DFT results

Crystal & Space group & System & Theory & Energy relative to the P3m1 phase [meV/atom] \\
\hline
4H-ZnS & P63mc & started as P63mc & Stillinger-Weber (force field) & 0.01 \\
wurtzite magnesium monosulfide & - & starting prototype: wurtzite & GGA-PBEsol & -7.05 \\
rock-salt cadmium monosulfide & - & - & mBEEF & 175.9 \\